## Pb4CdSTe4 (#166), +1.6% (0001) biaxial strain
DD-r2SCANH results
calculated smallest direct gap: 1.093 eV